DFT results

Calculations on Cd3Se3TeZn in No. 156 with LDA yield a volume of 27 Å³/atom.
Calculations on PdPt3Y2Zn2 in No. 156 with PET-OMAD-S (machine-learned potential) (remark: without LO-TO splitting) yield a highest zone-center phonon frequency of 195 cm-1.
With HISS, we obtain for Ca6S5Se in No. 12 (-3% uniaxial strain along [100], other dimensions held) a theoretical band gap of 3.6 eV.
Calculations on Cu2SnTe3 in No. 44 with r2SCAN (remark: without LO-TO splitting) yield a highest zone-center phonon frequency of 185 cm-1.
Calculations on O6PtSrTe in No. 149 (-3% biaxial strain in the (0001) plane) with MACE-MPA-0 (machine-learned potential) yield an energy relative to the unstrained cell of 20.34 meV/atom and a mean in-plane stress, positive in tension of -7.620 GPa.
With optB88-vdW, we obtain for Al3Ir2RhRu3Ti3 in No. 44 (remark: doubtful: it includes the strain energy of another functional's geometry) a formation energy of -1.0 eV/atom.
Calculations on LaPd2TiZn in No. 119 with HSE06 yield a density of states within about 0.2 eV of the Fermi level of 0.787 states/eV per atom.
Calculations on STe5Zn6 in No. 8 (+2% biaxial strain in the (001) plane) with PET-MAD-S 1.6+D3(BJ) (machine-learned potential) yield an energy relative to the unstrained cell of 6.471 meV/atom and a mean in-plane stress, positive in tension of 1.915 GPa.